DFT-r2SCAN run on amorphous InGaZnO_x (In/Ga/Zn molar ratio 1/1/4), In atom (bonded to 6 O; to 5 O without the defect; 2.52 Å from the defect) at interstitial H (charge -1; as a hydroxyl; nearest metals Ga at 2.5 Å, In at 2.5 Å, In at 2.6 Å, In at 2.7 Å and Zn at 2.8 Å) (remark: not checked against measurements; a learned potential made the glass; it may ionize in a larger cell; metals trap two of the electrons, and in HSE06 such forms are almost never as stable as charge +1; includes a lasting rearrangement of the glass; without the cell's charged background, about 0.2 eV higher per unit of positive charge; with the core hole its sign may differ) finished: In 1s binding energy shift in the initial-state approximation, relative to the In mean in the pristine film = 0.12 eV, initial-state In 1s core-level shift (CLS) from the same atom's binding energy in the pristine structure = -0.24 eV
DFT-r2SCAN run on low-density amorphous InGaZnO₄ (5.53 g/cm³), In atom (bonded to 5 O; 3.84 Å from the defect) at interstitial H (charge -1; as a hydroxyl; nearest metals Zn at 2.4 Å, Zn at 2.5 Å, Zn at 2.6 Å, In at 3.3 Å and Ga at 3.4 Å) (remark: not checked against measurements; a learned potential made the glass; it may ionize in a larger cell; metals trap two of the electrons, and in HSE06 such forms are almost never as stable as charge +1; includes a lasting rearrangement of the glass; without the cell's charged background, about 0.2 eV higher per unit of positive charge; with the core hole its sign may differ) finished: In 1s binding energy shift in the initial-state approximation, relative to the In mean in the pristine film = -0.52 eV, initial-state In 1s core-level shift (CLS) from the same atom's binding energy in the pristine structure = -0.18 eV
DFT-r2SCAN run on In-Zn-O in the amorphous phase (In:Zn at. ratio 1:1), In atom (bonded to 5 O; 3.69 Å from the defect) at interstitial H (charge -1; as H on metal; nearest metals Zn at 1.7 Å, In at 1.8 Å, Zn at 2.7 Å, Zn at 2.8 Å and Zn at 2.8 Å) (remark: not checked against measurements; a learned potential made the glass; usually not the lowest form at this charge; without the cell's charged background, about 0.2 eV higher per unit of positive charge; with the core hole its sign may differ) finished: In 1s binding energy shift in the initial-state approximation, relative to the In mean in the pristine film = 0.36 eV, initial-state In 1s core-level shift (CLS) from the same atom's binding energy in the pristine structure = -0.15 eV
DFT-r2SCAN run on amorphous InGaZnO_x (In/Ga/Zn molar ratio 10/1/1), In atom (bonded to 5 O; 3.29 Å from the defect) at an O vacancy holding two H (charge +2; as one H on metal and a hydroxyl; the missing O was bonded to 3 In and 1 Zn; nearest metals In at 1.9 Å, In at 2.3 Å, Zn at 2.6 Å, In at 2.8 Å and In at 3.4 Å) (remark: not checked against measurements; a learned potential made the glass; without the cell's charged background, about 0.2 eV higher per unit of positive charge; with the core hole its sign may differ) finished: In 1s binding energy shift in the initial-state approximation, relative to the In mean in the pristine film = 0.30 eV, initial-state In 1s core-level shift (CLS) from the same atom's binding energy in the pristine structure = 0.48 eV